With LDA, we obtain for C2H16Ga9N (P21) (remark: doubtful: it includes the strain energy of another functional's geometry) a formation energy of 0.10 eV/atom.
With MACE-MPA-0 (machine-learned potential), we obtain for NaNbO$_{6}$Sc$_{2}$ (R3, #146) a formation energy of -3.10 eV/atom.
Calculations on CrInO$_{2}$ (C2/m, #12) with PBEsol yield a formation energy of -1.58 eV/atom.
Calculations on Cu$_{2}$Li$_{2}$MoO$_{4}$ (C2/m, #12) with PBEsol yield a formation energy of -1.23 eV/atom.
Calculations on CoV (P4/nmm, #129) with AM05 (remark: doubtful: it includes the strain energy of another functional's geometry) yield a formation energy of -0.09 eV/atom.
With PET-OMat-S (machine-learned potential), we obtain for Mo$_{2}$P$_{3}$ (C2/m, #12) a formation energy of -0.51 eV/atom.
With RPA@r2SCAN, we obtain for NiPbF6 (R-3) a formation energy of -1.98 eV/atom.
Calculations on F$_{5}$GeK$_{2}$NaO (I4mm, #107) with PBEsol yield a formation energy of -2.57 eV/atom.
With LDA, we obtain for ZrCo5 (P6/mmm) (remark: doubtful: it includes the strain energy of another functional's geometry) a formation energy of -0.14 eV/atom.
With PBEsol, we obtain for RuSiZr (Pnma, #62) a formation energy of -0.96 eV/atom.
Calculations on CuAg2PCl6 (R3) with BLYP+D3 (remark: doubtful: it includes the strain energy of another functional's geometry) yield a formation energy of -0.66 eV/atom.
Calculations on BiCoTa$_{3}$ (P2$_{1}$/m, #11) with PET-OMat-S (machine-learned potential) yield a formation energy of 0.17 eV/atom.